Calculations on an In atom (bonded to 5 O; 2.90 Å from the defect) at an O vacancy (charge 0; the missing O was bonded to 1 In, 1 Ga and 1 Zn; nearest metals In at 1.8 Å, Zn at 1.9 Å, Ga at 2.3 Å, In at 2.9 Å and In at 3.5 Å) in non-crystalline InGaZnO4 with HSE06 on r²SCAN geometries (remark: such values missed their lab check, which had only other elements; a learned potential made the glass) yield a quadrupole coupling C_Q of ¹¹⁵In of 288 MHz.